DFT results

We ran DFT-PBEsol on the band of the wag of H bonded to two Ga (one mode per cell) at the reacting site after the step H2O(g) → OH* + H* (at an adatom and the nearest rest atom (bare Ga and bare Ga)) on clean GaN(0001)-2×2 with Ga adatoms (cell covering 1.0 square nanometres) (remark: the product may have lower forms) and found that its harmonic wavenumber is 560 cm-1.
When an interstitial carbon atom adjacent to bismuth at a substitutional site (C_i–Bi_Si) in Si (charge +1, Cs symmetry, local vibrational mode: the 2nd highest of 3, mainly a stretch of Si-C) is calculated with HSE06 at r2SCAN's lattice, the harmonic wavenumber (64-site cell, one k-point) is 962 cm-1.
We ran rev-vdW-DF2 on the band of the skeletal bend at C bonded to Mo and O (mixed with the skeletal bend at Mo bonded to five C and N; the higher in wavenumber of 2 such; 2 modes per cell) at the reacting site after the step Mo(CO)6 → Mo(CO)5* + CO on β-Si3N4(0001) functionalized with NH2 at 6.0/nm² and NH at 6.0/nm² (cell covering 1.5 square nanometres) (remark: such values missed their lab check in r2SCAN+rVV10; the product may have lower forms) and found that its harmonic wavenumber (intensity-weighted mean) is 529 cm-1.
When an interstitial hydrogen atom adjacent to an interstitial fluorine atom (H_i–F_i) in zinc-blende SiGe (an ordered alloy, charge 0, C3v symmetry, local vibrational mode: the 3rd highest of 5, a bend or wag of H across its bonds to Ge and Si, 2-fold degenerate) is calculated with HSE06 at r2SCAN's lattice, the harmonic wavenumber (64-site cell, one k-point) is 465 cm-1.
When silicon-site boron (B_Si) in alpha-quartz SiO2 (space group P3221) (charge -1, C2 symmetry, local vibrational mode: the highest of 2, in a phonon gap) is calculated with PBEsol at r2SCAN's lattice (remark: its lab check passed, but had no case like this; may lie within the host's longitudinal optical band), the harmonic wavenumber is 898 cm-1.
When the band of the Si-H stretch of SiH bonded to two C and Si (one mode per cell) at the reacting site after the step C2H2(g) → C2H2* (at the two atoms of one dimer (bare Si and bare Si)) on otherwise H-covered 3C-SiC(001)-2×1 (1.5 nm² cell) is calculated with DFT-PBEsol (remark: the product may have lower forms), the harmonic wavenumber is 2093 cm-1.
When an interstitial hydrogen atom adjacent to hafnium-site gallium (H_i–Ga_Hf) in HfZrO4 (space group Pc) (polar orthorhombic phase, Hf and Zr in alternate (001) planes, charge -2, C1 symmetry, local vibrational mode: the 2nd highest of 3) is calculated with DFT (r2SCAN) (remark: the structure may be metastable in r2SCAN), the harmonic wavenumber is 1378 cm-1 and the harmonic wavenumber (D in place of the defect's H) is 991 cm-1.
When the band of the rock of CH2 bonded to C and S (mixed with the rock of CH3 bonded to C; one mode per cell) at the reacting site after the step EtSH → SEt* + H* (EtSH dissociates at a bond to H) on adsorbate-free Mo(110) (cell covering 1.1 square nanometres) is calculated with rev-vdW-DF2 (remark: such values missed their lab check in r2SCAN+rVV10; the product may have lower forms), the harmonic wavenumber is 741 cm-1.